According to DFT (PBE), Hf2N2O [I4/mmm] has a formation energy from the elements of -2.37 eV per atom. According to PET-MAD-S 1.6 (machine-learned potential), TiSiN [I-4m2] has a formation energy from the elements of -0.59 eV per atom. According to PET-OMat-S (machine-learned potential), Ta$_{2}$VC$_{2}$ [R-3m, #166] has a formation energy from the elements of -0.58 eV per atom. According to SCAN, Ru$_{2}$Ni$_{3}$Si$_{10}$ [I4/mmm, #139] (remark: doubtful: it includes the strain energy of another functional's geometry) has a formation energy from the elements of -0.35 eV per atom. At the DFT (PBEsol) level, PtTi$_{3}$Si$_{4}$ [Amm2, #38] shows a formation energy from the elements of -0.61 eV per atom. According to PBE+D3(BJ), ordered NbSSe$_{0.5}$Te$_{0.5}$ [P3m1, #156] has a formation energy from the elements of -0.91 eV per atom. At the MACE-MPA-0 (machine-learned potential) level, CdIn$_{4}$As$_{4}$S [R3m, #160] shows a formation energy from the elements of -0.32 eV per atom. According to LAK, Nb$_{3}$MoSi$_{8}$ [P2/m, #10] (remark: doubtful: it includes the strain energy of another functional's geometry) has a formation energy from the elements of -0.32 eV per atom. At the PET-OMAD-S (machine-learned potential) level, ordered In$_{0.8}$Ga$_{0.2}$As$_{0.4}$Sb$_{0.6}$ [R3m, #160] shows a formation energy from the elements of -0.11 eV per atom. According to PBE+SOC, Nb4VC2N3 [P-6m2] (remark: doubtful: it includes the strain energy of another functional's geometry) has a formation energy from the elements of -0.89 eV per atom. According to rev-vdW-DF2, Sn2ZrHfO6 [Pmm2] (remark: doubtful: it includes the strain energy of another functional's geometry) has a formation energy from the elements of -2.69 eV per atom. At the DFT (r2SCAN) level, Sn3SSeTe [P3m1, trigonal] shows a formation energy from the elements of -0.34 eV per atom.